ωB97X-D3(BJ) gives the transition state of the gas-phase ligand exchange SiBr4 + TiCl4 → SiBr3Cl + TiBrCl3 (singlet path) a length of the forming Ti–Br bond of 2.53 Å and a MBO(Ti···Br) for the bond being formed of 0.71.